Calculated properties

Au6AgSn5 (Pm), neutral Sn vacancy (site 1 of 5), 24-atom cell, from the pure elements / DFT-PBEsol / formation energy: 1.30 eV
LaRhIn (P31m), neutral lanthanum-on-indium antisite, 27-atom cell, from the pure elements / DFT-PBEsol / formation energy: 0.41 eV
Hf2TaIr (P4/mmm), neutral tantalum-on-iridium antisite, 32-atom cell, from the pure elements / r²SCAN+SOC / formation energy: 2.84 eV
YScSb2 (P-3m1), neutral scandium vacancy, 36-atom cell, from the pure elements / mBEEF (remark: doubtful: it includes the strain energy of another functional's geometry) / formation energy: 4.36 eV
Hf2Zr3C2N3 (Cm), neutral Zr-on-Hf antisite (next to 6 N), 30-atom cell, from the pure elements / DFT-PBEsol / formation energy: -0.10 eV
Y4BiAs2Se (P2/m), neutral arsenic vacancy (site 1 of 2), 32-atom cell, from the pure elements / DFT-PBEsol / formation energy: 3.84 eV
SrIrIn6 (Pmma), neutral strontium vacancy, 32-atom cell, from the pure elements / DFT-r2SCAN / formation energy: 2.18 eV
Ga3BAs4 (P3m1), neutral As vacancy (site 3 of 4), 32-atom cell, from the pure elements / DFT-PBEsol / formation energy: 2.61 eV
LiSnAs (R-3m), neutral tin-on-lithium antisite, 24-atom cell, from the pure elements / DFT-r2SCAN / formation energy: 2.70 eV
In3AlSb4 (Amm2), neutral In vacancy (site 2 of 2), 32-atom cell, from the pure elements / DFT-r2SCAN (remark: doubtful) / formation energy: 2.79 eV
BaBiO3 (R3), neutral Ba vacancy (site 2 of 2), 30-atom cell, from the pure elements / PBEsol+D3(BJ) (remark: doubtful: it includes the strain energy of another functional's geometry) / formation energy: 7.30 eV
uranium oxide selenide (P4/nmm), neutral selenium vacancy, 24-atom cell, from the pure elements / DFT-PBEsol / formation energy: 2.80 eV
VPd5As (P4/mmm), neutral palladium vacancy (12-fold site), 28-atom cell, from the pure elements / r²SCAN+rVV10 / formation energy: 2.16 eV
Ti3ZnCN (P-3m1), neutral zinc-on-titanium antisite (next to 3 N), 48-atom cell, from the pure elements / DFT (LDA) (remark: doubtful: it includes the strain energy of another functional's geometry) / formation energy: 2.47 eV
Ti2TaRu6Al3 (P-3m1), neutral aluminum vacancy (site 2 of 2), 36-atom cell, from the pure elements / DFT-r2SCAN / formation energy: 5.24 eV
Ti4Pd5Zn (P4/mmm), neutral Ti vacancy (site 2 of 2), 40-atom cell, from the pure elements / DFT-PBEsol / formation energy: 2.01 eV